Simulation summary

Formula	Space group	Theory	Result	expt.
body-centered cubic molybdenum	-	GGA-PBEsol	B0 281 GPa	bulk modulus = 261 GPa (fiber)
NaSnSi	P4/nmm	PW91	density of states N(E) averaged over approximately EF ± 0.2 eV 0.291 states/eV per atom	-